Simulation summary

We ran r2SCAN meta-GGA on ordered W$_{0.5}$Mo$_{0.5}$Pd$_{2}$ (space group P4/mmm, tetragonal) and found that its volume is 15.0 Å³/atom.

When Y$_{6}$Co$_{2}$Al (space group Immm, orthorhombic) is calculated with r2SCAN meta-GGA, the plasma frequency is 1.55 eV, the rms Fermi velocity is 1.80 ×10⁵ m/s, the resistivity times mean free path is 40.4 ×10⁻¹⁶ Ω m², the lowest plasma frequency is 1.26 eV, the highest plasma frequency is 1.81 eV and the resistivity times mean free path along best axis is 31.8 ×10⁻¹⁶ Ω m².

When Sr6RhRu2O12 (space group C2/m) is calculated with r2SCAN meta-GGA, the field gradient Vzz (Rh) is -6.98 ×10²¹ V/m², the field gradient's asymmetry (Rh) is 0.23, the field gradient Vzz (Ru) is 8.16 ×10²¹ V/m², the field gradient's asymmetry (Ru) is 0.34, the quadrupole coupling size (Ru) is 90.8 MHz and the highest NQR line (Ru) is 26.6 MHz.

When SrHfS$_{3}$ (space group P2$_{1}$/m, monoclinic) is calculated with r2SCAN meta-GGA, the distance to the next valence band is 0.14 eV.

When SrAg$_{3}$Al (space group Cmcm, orthorhombic) is calculated with r2SCAN meta-GGA, the mean Bader basin volume (Sr) is 19.5 Å³, the mean Bader basin volume (Ag) is 25.1 Å³ and the mean Bader basin volume (Al) is 13.7 Å³.

We ran r²SCAN+rVV10 shifted to the HSE06 gap on BaSrZnAs$_{2}$ (space group Cmc2$_{1}$, orthorhombic) and found that its refractive index at long wavelengths is 3.05, its electronic permittivity is 9.30, its refractive index at 589 nm is 3.60, its birefringence at long wavelengths is 0.031, its birefringence at 589 nm is 0.153 and its onset of direct absorption at 1 per μm is 1.34 eV.

When Cu$_{2}$IrO$_{6}$ (space group Pnnm, orthorhombic) is calculated with r2SCAN meta-GGA, the volume is 10.4 Å³/atom.

When CaMoB$_{4}$ (space group P6/mmm, hexagonal) is calculated with r2SCAN meta-GGA, the volume is 10.0 Å³/atom.

When Rb3Sm2HoTe6 (space group C2/m) is calculated with r²SCAN+rVV10 shifted to the HSE06 gap (remark: 4f levels left out), the theoretical onset above band gap is 0.87 eV, the onset of direct absorption at 10 per μm is 2.87 eV, the direct absorption at 589 nm is 0.00 per μm and the efficiency of an ideal solar cell 0.5 μm thick by direct absorption is 4.8 %.

When Ba$_{2}$RhInN (space group P4/mmm, tetragonal) is calculated with r²SCAN+rVV10, the mean Bader charge (Ba) is 1.16 e, the mean Bader charge (Rh) is -0.21 e, the mean Bader charge (In) is -0.88 e and the mean Bader charge (N) is -1.23 e.

We ran r2SCAN meta-GGA on WCo$_{3}$ (space group I4/mmm, tetragonal) and found that its states at Fermi level with spin-orbit coupling is 0.56 per eV per atom and its cohesive energy with spin-orbit coupling is 5.23 eV/atom.

We ran r2SCAN meta-GGA on Sc5PtCu2 (space group I4/mcm) and found that its mean Bader charge (Sc) is 1.41 e, its mean Bader charge (Pt) is -3.39 e and its mean Bader charge (Cu) is -1.84 e.